Calculated properties

[PBEsol] Ru diffusion along the Σ5 (210)[001] symmetric tilt grain boundary in fcc Ir (remark: the same calculation in r2SCAN missed its lab check): migration energy of the substitutional ruthenium–iridium vacancy complex along [001] = 1.41 eV, migration energy of the substitutional ruthenium–iridium vacancy complex along [1-20] = 1.79 eV, energy barrier for Ru interstitial or interstitialcy migration along [001] = 1.41 eV, energy barrier for Ru interstitial or interstitialcy migration along [1-20] = 1.63 eV